Simulation summary

When ReVB2 (Amm2) is calculated with AM05, the near-Fermi-level density of states (DOS, window half-width ≈ 0.2 eV) is 0.498 states/eV per atom and the average v_F is 4.771 10⁵ m/s.